Task: estimate the DFT (r2SCAN) result for Pt$_2$AgGa [I4/mcm].
Answer: formation enthalpy -0.35 eV per atom

Task: estimate the DFT (r2SCAN) result for HfNiBi [P63mc].
Answer: volume per atom 19.5 Å³ per atom

Task: estimate the DD-RSH-CAM with spin-orbit coupling result for BiInBr6 [R-3].
Answer: calculated DD-RSH-CAM minimum direct gap minus fundamental gap 0.17 eV

Task: estimate the DFT (r2SCAN) result for LiPtAs [F$\bar{4}$3m].
Answer: formation enthalpy -0.55 eV per atom

Q: What does the Bethe-Salpeter equation (on r²SCAN's bands, from HSE06's gap) give for KTh$_2$V$_3$O$_{12}$ [C2/c] (gap: HSE06)?
A: The E$_{opt}$ (lowest bright exciton, band gap from HSE06) is 3.68 eV.

Q: What does PBEsol, for the best-conducting or the mean polarisation give for Ca$_4$Ga$_3$Si$_5$ [Pmm2] (wavelength: 555, thickness: 10) (remark: above a zero of ε1 at 1.68 eV that is too damped to count)?
A: The lowest plasmon energy for the most conductive or the average polarisation is 13.77 eV.

Task: estimate the isotropic Eliashberg theory in PBEsol result for Li$_2$RhSn [F$\bar{4}$3m].
Answer: superconducting T$_c$ within the isotropic approximation to Eliashberg theory 0.1 K

Task: estimate the DFT (PBEsol) result for Na$_{12}$BeTe$_3$F$_8$ [I$\bar{4}$3m].
Answer: fraction of the positive expansion contribution compensated by NTE modes (mode Grüneisen parameter γ$_i$ < 0) at room temperature, calculated with PBEsol 0.0 %